With r2SCAN meta-GGA, we obtain for GaNi2Pd4Si5 in No. 4 a net magnetic moment μ of 0.0 μB per atom.
Calculations on HfSSe in No. 156 with r2SCAN meta-GGA yield a net magnetic moment μ of 0.0 μB per atom.
With r2SCAN+rVV10, we obtain for CuGaGe2P4 in I-4 a ρ_calc of 4.35 g/cm³, an energy relative to competing phases of -13 meV/atom and a cohesive energy per atom of 3.93 eV/atom.
With r2SCAN meta-GGA, we obtain for AsBGe30Ni26Pt6 in No. 6 a calculated bandgap energy of 0.0 eV.
With RPBE, we obtain for an AlB5Mn4(010) slab in No. 63 a ΔE_O (RPBE) of -1.00 eV.
With r2SCAN meta-GGA, we obtain for Ba35GdGe16O4 in P4/m a formation energy from the elements of -0.9 eV/atom.
Calculations on the (010) surface of Cd3TeS2 in Fdd2 with the study of adsorption in HSE06 (starting from r2SCAN+rVV10's structures) yield a CO adsorption energy (HSE06) of -0.14 eV.
Calculations on Ag12Te in No. 129 with r2SCAN+rVV10 yield a cell volume per atom of 18 Å³ per atom.
Calculations on the (33-2) surface of Na8Ta9N18 in C2/m with r2SCAN meta-GGA yield a surface formation energy of 0.9 J m-2.
With r2SCAN meta-GGA, we obtain for Au7Ca4Ni in No. 6 a shear modulus of 19 GPa and an E of 52 GPa.
Calculations on Fe6Ga in No. 166 with r2SCAN meta-GGA yield a shear modulus of 71 GPa and an E of 186 GPa.
Calculations on an AlHfZn2(221) slab in No. 123 with r2SCAN meta-GGA yield a surface formation energy of 2.0 J m-2.